Simulation summary

## β-Si3N4 (0001) facet functionalized with NH2 at 6.0/nm² and NH at 6.0/nm², Ti atom (bonded to 4 O, and to N of the surface) of intact adsorbed Ti(OMe)4, coverage 0.67 per nm²
r²SCAN ΔSCF on r²SCAN+rVV10 geometries results
remark: not checked against measurements; less sure for a transition metal in a compound
initial-state part of the Ti 2p3/2 shift (relative to Ti bonded to 4 O in gaseous Ti(OMe)4): -0.23 eV

## OH-terminated anatase TiO2(001) (4.7 terminal OH nm⁻²), surface Ti atom (bonded to 5 O, and to O of the adsorbate; 1.6 Å below the adsorbate-free surface's top heavy atom) beside intact adsorbed acetylacetone (enol), coverage 0.78 per nm²
r²SCAN ΔSCF on r²SCAN+rVV10 geometries results
remark: the real surface's full reconstruction is left out; less sure for a transition metal in a compound
initial-state part of the Ti 2p3/2 shift (relative to the substrate's own line): -0.09 eV